First-principles data

According to rev-vdW-DF2//r2SCAN+rVV10, HfCl4 adsorbed on a full inhibitor layer of pentanenitrile (bound by BuCN → C5H8N* + ½ H2; 2.5 per nm²) on bare ruthenium(0001) (supercell area of 1.57 nm²) (remark: not checked against measurements; the inhibitors move aside, over an unknown barrier) has an adsorption energy of the intact molecule, negative when bound of -1.92 eV.